Simulation summary

| Crystal | Space group | System | Functional | Calculated band gap Eg [eV] | lab value |
|---|---|---|---|---|---|
| Pb4MgSe2Te3 | I4mm | - | LC-ωPBE+SOC | 2.88 | - |
| RhSn2 | Cmce | +2% biaxial strain in the (010) plane, other dimensions held | SCAN | 0.00 | unstrained RhSn2 (C16, I4/mcm): band gap 0 eV (a metal, no gap) |
| CaLi | #221 | - | LDA (VWN) | 0.00 | - |
| PdPtSi2 | #99 | +1% uniaxial strain parallel to [100] | HSE03 | 0.00 | - |
| C7H5P | #7 | - | GW (G0W0 from HSE06) | 5.34 | - |
| Ca6Cd2N | #225 | under biaxial strain of +0.5% in the (111) plane | PBEsol | 0.00 | - |
| Ag2BaCuIn | #107 | +3% uniaxial strain parallel to [001] | PBEsol | 0.00 | - |
| AlGa2PSb2 | #44 | - | revPBE0 | 1.96 | - |